Calculated properties

NaV₂F₆ in Pmn2₁ / r²SCAN+U / largest local moment: 2.10 Bohr magnetons / magnetisation μ0M: 0.51 T / ferromagnetic stabilization energy relative to the lowest competing magnetic order: 8 meV per magnetic atom
La7Os4C9 in C2/m / DFT-r2SCAN / mean atomic volume: 18.3 Å³/atom
Ba₂AuAs in Fm3̄m / DFT-r2SCAN / ρ: 7.14 g/cm³ / E_hull (compound itself excluded from the hull): 24 meV/atom / cohesive energy of the solid: 3.73 eV/atom
ThTi2H6 in Imm2 / DFT-r2SCAN / E_form: -0.51 eV/atom
AgTi₂S₄ in C2/m / DFT-r2SCAN / E_form: -1.27 eV/atom
CaThF₆ in Cmmm / DFT-PBEsol / magnetic moment per atom: 0.00 μB per atom
Os₂SbAsTe₂ in P2₁ / DFT-HSE06 / computed direct band gap: 1.72 eV
Y₂GeTe in R3̄m / DFT-PBE / magnetic moment per atom: 0.00 μB per atom
Fe₅Cl₁₄ in P1̄ / r²SCAN+rVV10 / mean atomic volume: 22.4 Å³/atom
NpNiB4 in Pbam / DFT-r2SCAN / ρ: 9.68 g/cm³ / cohesive energy of the solid: 6.13 eV/atom / N(EF): 0.36 per eV per atom
ScTi₂CuB₄ in Pmm2 / DFT-r2SCAN / ρ: 4.88 g/cm³ / E_hull (compound itself excluded from the hull): 121 meV/atom / cohesive energy of the solid: 6.04 eV/atom / N(EF): 0.43 per eV per atom
KLaRu2O6 in R32 / DFT-r2SCAN / ferromagnetic stabilization energy relative to the lowest competing magnetic order: 60 meV per magnetic atom
NaHgAs in P6₃mc / DFT-r2SCAN / E_form: -0.34 eV/atom
CsCo₃O₆ in C2 / r²SCAN+U / mean atomic volume: 14.5 Å³/atom
OsO₂F in C2, share: 10 / HSE06 with 10% exact exchange / energy gap Eg from HSE06 with a mixing parameter of 10%: 0.16 eV
LaF₃ in P6₃/mmc / DFT-HSE06 / computed direct band gap: 9.47 eV [experiment: LaF3 (P-3c1): band gap = 9.7 eV]
KTaS₃ in P6₃mc / DFT-HSE06 / computed direct band gap: 0.62 eV
K₂PdPb₄ in I4/mcm / r²SCAN+rVV10 / magnetic moment per atom: 0.00 μB per atom
FeBe₅ in F4̄3m / DFT-r2SCAN / magnetisation μ0M: 0.00 T / modulus of the electron spin polarization P(EF): 0.0 % / ferromagnetic stabilization energy relative to the lowest competing magnetic order: -39.7 meV per magnetic atom
KMgPO4·H2O in Pmn21 / DFT-r2SCAN / ρ: 2.69 g/cm³ / E_hull (compound itself excluded from the hull): -9 meV/atom / cohesive energy of the solid: 4.71 eV/atom
cubic perovskite CsCdF3 in Pm-3m / DD-r²SCANH with spin-orbit coupling / DD-r2SCANH minimum direct gap minus fundamental gap: 1.18 eV
Ti₃CuO in Cmcm / DFT-r2SCAN / magnetic moment per atom: 0.00 μB per atom
IrSeI in F4̄3m / r²SCAN+D4 / magnetic moment per atom: 0.00 μB per atom
KInSn₂ in P2₁2₁2₁ / DFT-r2SCAN / mean atomic volume: 32.2 Å³/atom